Computed values

Task: estimate the rev-vdW-DF2 result for an ordered monolayer of the phosphonic acid C4H11O3P (R-PO(OH)2 → RPO3* + H2, R = butyl) on (100) face of bare copper (Γ = 5.26 molecules nm⁻², 2/cell) (remark: this kind of calculation missed its lab check).
Answer: d_SAM (top uncoated-surface atom to top adsorbate atom, excl. H) 7.0 angstrom